Calculated properties

With r²SCAN+rVV10, we obtain for the ligand transfer F* + NbCl5 → Cl* + NbFCl4, which hands Cl to a top Si atom (originally bonded to 3 O and 1 F) on a-SiO2 with 4.1 F/nm² (1.45 nm² surface cell) (remark: this method missed its lab check on barriers; one patch of a glass that a learned potential made; the surface is metastable, as it has a lower form) an intrinsic activation energy (relative to the adsorbed reactant) of 1.28 eV, a saddle-point energy relative to the separated reactants of 0.59 eV, a reverse barrier height referenced to the adsorbed products of 0.73 eV and an overall energy barrier, desorption included (largest energy rise from any state to any later state) of 1.28 eV.

With rev-vdW-DF2//r²SCAN+rVV10, we obtain for the etch step (*Ge)2(*GeF)GeF + H2O(g) → (*Ge)2GeF(OH) + *GeHF (H2O breaking the Ge-Ge dimer bond) on F/Ge(100)-(2×1) with F-Ge-Ge-F dimers (1.28 nm² surface cell) (remark: r2SCAN+rVV10 missed its lab check on barriers) an energy barrier from the adsorbed reactants to the transition state of 0.75 eV, a saddle-point energy relative to the separated-reactant asymptote of 0.11 eV and a reverse barrier of 0.71 eV.

With HSE06-D3(BJ)//r²SCAN+rVV10, we obtain for the reaction N-InMe(NH2)* + NH3 → N-In(NH2)2* + CH4 (co-reactant's ligand exchange; following N-H* + InMe3 → N-InMe2* + CH4 and then N-InMe2* + NH3 → N-InMe(NH2)* + CH4; the grafted In is bonded to one N and two NH2 of the surface) on NH2/NH-terminated β-Si3N4(0001) (6.0 and 6.0 nm⁻², respectively) (1.50 nm² supercell) (remark: r2SCAN+rVV10 missed its lab check on barriers) an E_a (from the adsorbed state) of 1.63 eV, a saddle-point energy relative to the reactant asymptote of 1.22 eV and a reverse activation barrier E_a,r with respect to the adsorbed products of 1.81 eV.

Calculations on the etch step (*Ge)(*Si)(*SiH)GeH + HF(g) → (*Si)(*SiH)GeHF + *GeH (HF breaking the Ge-Ge back bond) on H-terminated Si0.5Ge0.5(100)-(2×1) with one H per dimer atom (at the reacting Ge, whose initial neighbours H, Si, Si and Ge sit at 1.54, 2.40, 2.46 and 2.44 Å, with cleavage of the 2.44 Å bond, lateral cell area 1.22 nm²) with HSE06-D3(BJ)//r²SCAN+rVV10 (remark: r2SCAN+rVV10 missed its lab check on barriers; one random arrangement of the alloy) yield an energy barrier from the adsorbed reactants to the transition state of 1.90 eV, a saddle-point energy relative to the separated-reactant asymptote of 1.71 eV and a reverse barrier of 1.09 eV.